* Cu(111) contact to 1L TiS3: r2SCAN+rVV10 (remark: the sheet didn't stay whole) unrelaxed interfacial cleavage energy 1.93 J m⁻², interface distance d 2.15 Å, work function Φ of the contact 4.86 eV, vacuum level change (sheet-covered minus bare surface) 0.206 eV
* TiSe2 contact to 1L SnS2: r2SCAN+rVV10 unrelaxed interfacial cleavage energy 0.245 J m⁻², interface distance d 3.31 Å, work function Φ of the contact 5.52 eV, vacuum level change (sheet-covered minus bare surface) -0.0611 eV
* ZrTe2 contact to 1L GaS: r2SCAN+rVV10 unrelaxed interfacial cleavage energy 0.218 J m⁻², interface distance d 3.58 Å, work function Φ of the contact 5.03 eV, vacuum level change (sheet-covered minus bare surface) -0.0873 eV
* monolayer arsenene on Ru(0001): r2SCAN+rVV10 (remark: the sheet didn't stay whole) unrelaxed interfacial cleavage energy 2.05 J m⁻², interface distance d 2.28 Å, work function Φ of the contact 5.15 eV, vacuum level change (sheet-covered minus bare surface) -0.559 eV